DFT results

crystal; space group; system; functional; EA [eV]
rhombohedral Cd₄S₃Te; R3m; (11-20) facet, 6.3 Å thin film; DFT-r2SCAN; 3.89
tetragonal RbGdTe₄ (rubidium gadolinium telluride); P4/nbm; (100) facet, 13.5 Å thin film; HSEsol; 3.51